compound  symmetry  functional  distance to the next valence band of its spin [eV]
CsRb2MoF6  P21/c  r2SCAN+U  0.00
RbTiPo2  C2/c  r2SCAN+rVV10  0.00
Sr4VMoO8  C2/m  r2SCAN+U  0.00
KNa2LiRh2O6  C2/m  DFT-r2SCAN  0.25
K2Er2NpSe6  C2/m  r2SCAN+rVV10  0.03
MnFe2Br8  C2/m  r2SCAN+U+rVV10  0.12
AgPtF4  I4/mcm  DFT-r2SCAN  0.00
Li2CeVO4  I-4m2  r2SCAN+U  0.05